Calculated properties

compound, space group, case, theory, remark, surface energy per unit area [J m-2]
Au₅Ag₂(1 0 0), C2/c, 12.8 Å film, HSE06, doubtful: it includes the strain energy of another functional's geometry, 1.01